{"compound": "ferroelectric orthorhombic hafnium oxide", "system": "Al–Al defect pair (Al_Hf–Al_Hf), charge -1, spin 1/2, about C1 symmetry, nucleus: O with 1 Al at 1.86 Å and 1 Hf at 2.20 Å, with the most spin", "method": "HSE06", "remark": "this charge is never the stable one; the electron may be partly the host's own", "¹⁷O isotropic hyperfine coupling constant [MHz]": -48.3, "¹⁷O dipolar hyperfine coupling T (A∥ = a_iso + 2T) [MHz]": -113, "electric quadrupole interaction constant eQV_zz/h of O-17 [MHz]": -12.0, "η": 0.50, "spin-up minus spin-down electron count in the atom's Voronoi cell [electrons]": 0.729, "s-orbital spin population in the atom's PAW sphere [electrons]": 0.011}